{"compound": "Cs2S3", "space_group": "Cmc2_1", "system": "(100) facet, 7.6-Å-thick slab", "method": "LDA", "electron affinity [eV]": 2.71}
{"compound": "Fe2Co3ZnO8", "space_group": "Imm2", "method": "PBEsol", "density of states within about 0.4 eV of the Fermi level [states/eV per atom]": 0.524, "spin polarisation near the Fermi level [%]": -84.35, "largest spin moment on one atom [μB]": 2.222, "energy of mixing from Fe5ZnO8 and Co5ZnO8 in the F-43m structure [meV/atom]": 8.042}